PBEsol ΔSCF on r2SCAN+rVV10 geometries predicts that a surface Ni atom (bonded to 4 Si, and to 2 C of the adsorbate; 0.2 Å above the adsorbate-free surface's top heavy atom) beside intact adsorbed CoCp(CO)2 on clean NiSi(010) slab (Miller indices referred to the Pnma cell with b shortest) (0.89 nm⁻² coverage) (remark: its lab check passed, but had no case like this; the thin slab distorts; the surface is metastable, as it has a lower form; partly dissociated, with a bond stretched by over 18%) has a binding energy offset of the nickel 2p3/2 photoemission peak from the substrate's own peak of -0.54 eV.